According to a collision-limit estimate on CCSD(T)//PBE0-D3(BJ) with Lindemann falloff, the gas-phase reaction RhCp(CO)2 → Rh(CO)2 + Cp (remark: not checked against measurements) has a log10 of an upper bound on the rate constant in s⁻¹ (300 °C, in 100 Pa of N2) of -15.5. At the a collision-limit estimate on ωB97M-V//PBE0-D3(BJ) with Lindemann falloff level, the gas-phase reaction SiCl3OCH(CH2N(CH3)2)(CH3) → SiCl3OCH(CH2NCH3)(CH3) + CH3 (remark: not checked against measurements) shows a log10 of an upper bound on the rate constant in s⁻¹ (300 °C, in 100 Pa of N2) of -10.4. At the a collision-limit estimate on r2SCAN-D4//PBE0-D3(BJ) with Lindemann falloff level, the gas-phase reaction SiH2(CH3)2 → SiH2CH3 + CH3 (remark: not checked against measurements) shows a log10 of an upper bound on the rate constant in s⁻¹ (300 °C, in 100 Pa of N2) of -12.9. At the a collision-limit estimate on ωB97M-V//PBE0-D3(BJ) with Lindemann falloff level, the gas-phase reaction Al(CH3CH(CH2)CH3)Cl2 → Al(CH3CH(CH2)CH3)Cl + Cl (remark: not checked against measurements) shows a log10 of an upper bound on the rate constant in s⁻¹ (300 °C, in 100 Pa of N2) of -29.3. At the a collision-limit estimate on CCSD(T)//PBE0-D3(BJ) with Lindemann falloff level, the gas-phase reaction Ti(N(CH3)2)3Cp → Ti(N(CH3)2)3 + Cp (remark: not checked against measurements) shows a log10 of an upper bound on the rate constant in s⁻¹ (300 °C, in 100 Pa of N2) of -12.3. At the a collision-limit estimate on ωB97M-V//PBE0-D3(BJ) with Lindemann falloff level, the gas-phase reaction CHF3 → CF3 + H (remark: not checked against measurements) shows a log10 of an upper bound on the rate constant in s⁻¹ (300 °C, in 100 Pa of N2) of -25.9. According to a collision-limit estimate on r2SCAN-D4//PBE0-D3(BJ) with Lindemann falloff, the gas-phase reaction Al(iPr-amd)I2 → AlI2 + iPr-amd (iPr-amd: N,N'-diisopropylacetamidinate) (remark: not checked against measurements) has a log10 of an upper bound on the rate constant in s⁻¹ (300 °C, in 100 Pa of N2) of -23.0. At the a collision-limit estimate on ωB97M-V//PBE0-D3(BJ) with Lindemann falloff level, the gas-phase reaction Co(iPr-dad)2 → Co(iPr-dad) + iPr-dad (iPr-dad: 1,4-diisopropyl-1,4-diazabutadiene) (remark: not checked against measurements; spin-contaminated; a ground state's spin is unsure) shows a log10 of an upper bound on the rate constant in s⁻¹ (300 °C, in 100 Pa of N2) of -6.2. At the a collision-limit estimate on CCSD(T)//PBE0-D3(BJ) with Lindemann falloff level, the gas-phase reaction CH3N(CH3)CHCHN(CH3)CH3 → 2 CH3N(CH)CH3 (remark: not checked against measurements) shows a log10 of an upper bound on the rate constant in s⁻¹ (300 °C, in 100 Pa of N2) of -12.6. At the a collision-limit estimate on ωB97M-V//PBE0-D3(BJ) with Lindemann falloff level, the gas-phase reaction N(CH3)3 → CH3N(CH2)CH3 + H (remark: not checked against measurements) shows a log10 of an upper bound on the rate constant in s⁻¹ (300 °C, in 100 Pa of N2) of -17.2. At the a collision-limit estimate on ωB97M(2)//PBE0-D3(BJ) with Lindemann falloff level, the gas-phase reaction PH3 → PH2 + H (remark: not checked against measurements) shows a log10 of an upper bound on the rate constant in s⁻¹ (300 °C, in 100 Pa of N2) of -20.2. At the a collision-limit estimate on ωB97M(2)//PBE0-D3(BJ) with Lindemann falloff level, the gas-phase reaction Cu(dmap)2 → Cu(CH3N(CH3)CH2CHO)(dmap) + CH3 (dmap: 1-dimethylamino-2-propoxide) (remark: not checked against measurements; a species has a lower, rearranged form) shows a log10 of an upper bound on the rate constant in s⁻¹ (300 °C, in 100 Pa of N2) of -2.8. At the a collision-limit estimate on ωB97M-V//PBE0-D3(BJ) with Lindemann falloff level, the gas-phase reaction AlH2(hfac) → AlH(hfac) + H (hfac: hexafluoroacetylacetonate) (remark: not checked against measurements) shows a log10 of an upper bound on the rate constant in s⁻¹ (300 °C, in 100 Pa of N2) of -8.2. According to a collision-limit estimate on ωB97M-V//PBE0-D3(BJ) with Lindemann falloff, the gas-phase reaction cyclo[C(CH2CH3)CH2CH2CH2CH] → cyclo[C(CH2)CH2CH2CH2CH] + CH3 (remark: not checked against measurements) has a log10 of an upper bound on the rate constant in s⁻¹ (300 °C, in 100 Pa of N2) of -9.8. At the a collision-limit estimate on PBE0-D3(BJ) with Lindemann falloff level, the gas-phase reaction CoI2 → CoI + I (remark: not checked against measurements; spin-orbit coupling is treated only roughly) shows a log10 of an upper bound on the rate constant in s⁻¹ (300 °C, in 100 Pa of N2) of -14.9. According to a collision-limit estimate on CCSD(T)//PBE0-D3(BJ) with Lindemann falloff, the gas-phase reaction SiCl3I → SiCl3 + I (remark: not checked against measurements) has a log10 of an upper bound on the rate constant in s⁻¹ (300 °C, in 100 Pa of N2) of -11.8. At the a collision-limit estimate on ωB97M(2)//PBE0-D3(BJ) with Lindemann falloff level, the gas-phase reaction SiF3N(CH3)2 → SiF3NCH3 + CH3 (remark: not checked against measurements) shows a log10 of an upper bound on the rate constant in s⁻¹ (300 °C, in 100 Pa of N2) of -15.0. According to a collision-limit estimate on CCSD(T)//PBE0-D3(BJ) with Lindemann falloff, the gas-phase reaction AlH2(CH3O) → AlH(CH3O) + H (remark: not checked against measurements) has a log10 of an upper bound on the rate constant in s⁻¹ (300 °C, in 100 Pa of N2) of -15.7. According to a collision-limit estimate on PBE0-D3(BJ) with Lindemann falloff, the gas-phase reaction TaF5 → TaF4 + F (remark: not checked against measurements) has a log10 of an upper bound on the rate constant in s⁻¹ (300 °C, in 100 Pa of N2) of -33.7. At the a collision-limit estimate on ωB97M-V//PBE0-D3(BJ) with Lindemann falloff level, the gas-phase reaction NbH3Cp2 → NbH2Cp2 + H (remark: not checked against measurements) shows a log10 of an upper bound on the rate constant in s⁻¹ (300 °C, in 100 Pa of N2) of -5.7. According to transition-state theory on ωB97M(2)//PBE0-D3(BJ) with Lindemann falloff, the gas-phase reaction Al(iPr-amd)Cl2 → AlHCl2 + CH3CH(CH3)NC(CH3)NC(CH3)CH3 (iPr-amd: N,N'-diisopropylacetamidinate) (remark: the same calculation in ωB97M-V missed its lab check on main-group rates; the saddle lies below the separated products; a bond opens before this saddle, over an unknown barrier) has a log10 of an upper bound on the rate constant in s⁻¹ (300 °C, in 100 Pa of N2) of -8.1. At the a collision-limit estimate on PBE0-D3(BJ) with Lindemann falloff level, the gas-phase reaction Ir(acac)(cod) → Ir(cyclo[CH2CH2CHCHCH2CHCHCH])(acac) + H (acac: acetylacetonate, cod: 1,5-cyclooctadiene) (remark: not checked against measurements) shows a log10 of an upper bound on the rate constant in s⁻¹ (300 °C, in 100 Pa of N2) of -15.8. At the transition-state theory on PBE0-D3(BJ) with Lindemann falloff level, the gas-phase reaction Al(N(CH3)2)2(MeCp) → Al(cyclo[C(CH2)CHCHCHCH])(N(CH3)2) + HN(CH3)2 (remark: the same calculation in ωB97M-V missed its lab check on main-group rates; the saddle lies below the separated products) shows a log10 of an upper bound on the rate constant in s⁻¹ (300 °C, in 100 Pa of N2) of -1.5. At the a collision-limit estimate on r2SCAN-D4//PBE0-D3(BJ) with Lindemann falloff level, the gas-phase reaction cyclo[C(C(CH3)2)CHCHC(CH2)CHCH] → cyclo[C(C(CH2)(CH3))CHCHC(CH2)CHCH] + H (remark: not checked against measurements) shows a log10 of an upper bound on the rate constant in s⁻¹ (300 °C, in 100 Pa of N2) of -7.3. At the transition-state theory on r2SCAN-D4//PBE0-D3(BJ) with Lindemann falloff level, the gas-phase reaction Al(iPr-amd)Cl2 → Al(CH3)Cl2 + CH3CH(CH3)NCNCH(CH3)CH3 (iPr-amd: N,N'-diisopropylacetamidinate) (remark: the same calculation in ωB97M-V missed its lab check on main-group rates; the saddle lies below the separated products; a bond opens before this saddle, over an unknown barrier) shows a log10 of an upper bound on the rate constant in s⁻¹ (300 °C, in 100 Pa of N2) of -7.7. At the a collision-limit estimate on ωB97M(2)//PBE0-D3(BJ) with Lindemann falloff level, the gas-phase reaction WOCl → WCl + O (remark: not checked against measurements) shows a log10 of an upper bound on the rate constant in s⁻¹ (300 °C, in 100 Pa of N2) of -57.7. At the a collision-limit estimate on CCSD(T)//PBE0-D3(BJ) with Lindemann falloff level, the gas-phase reaction Al(CH3)ClI → Al(CH3)I + Cl (remark: not checked against measurements) shows a log10 of an upper bound on the rate constant in s⁻¹ (300 °C, in 100 Pa of N2) of -28.0. At the transition-state theory on ωB97M(2)//PBE0-D3(BJ) with Lindemann falloff level, the gas-phase reaction Pt(CH3)2(cod) → Pt(cyclo[CH2CH2CHCHCH2CHCHCH])(CH3) + CH4 (cod: 1,5-cyclooctadiene) (remark: the same calculation in ωB97M-V missed its lab check on main-group rates; a bond opens before this saddle, over an unknown barrier) shows a log10 of an upper bound on the rate constant in s⁻¹ (300 °C, in 100 Pa of N2) of -7.4. At the a collision-limit estimate on ωB97M-V//PBE0-D3(BJ) with Lindemann falloff level, the gas-phase reaction C2H4 → CH2CH + H (remark: not checked against measurements) shows a log10 of an upper bound on the rate constant in s⁻¹ (300 °C, in 100 Pa of N2) of -26.8. At the a collision-limit estimate on r2SCAN-D4//PBE0-D3(BJ) with Lindemann falloff level, the gas-phase reaction MoOF3 → MoOF2 + F (remark: not checked against measurements) shows a log10 of an upper bound on the rate constant in s⁻¹ (300 °C, in 100 Pa of N2) of -26.6. At the a collision-limit estimate on PBE0-D3(BJ) with Lindemann falloff level, the gas-phase reaction SiH3OC(CF3)(CHC(CF3)(O)) → SiH3OC(CF3)(CHCO) + CF3 (remark: not checked against measurements) shows a log10 of an upper bound on the rate constant in s⁻¹ (300 °C, in 100 Pa of N2) of -8.6. At the a collision-limit estimate on PBE0-D3(BJ) with Lindemann falloff level, the gas-phase reaction RuH2(PF3)4 → Ru(PF3)4 + H2 (remark: not checked against measurements) shows a log10 of an upper bound on the rate constant in s⁻¹ (300 °C, in 100 Pa of N2) of 2.2.